formula	system	theory	remark	min. nonbonded d(Ru···H), Ru in adsorbate, H in surface [angstrom]	maximum change in Ru–C bond length upon adsorption [angstrom]
RuCp2 adsorbed on amorphous SiO2 with 4.1 OH per nm²	coverage 0.69 per nm², intact	r2SCAN+rVV10	one small patch, and a learned potential made the glass; the surface is metastable, as it has a lower form	2.58	0.018
RuCp2 adsorbed on hydroxylated α-Al2O3(0001), with 15.3 bridging OH per nm²	molecular adsorption, coverage 0.73 nm⁻²	r2SCAN+rVV10	-	3.02	0.017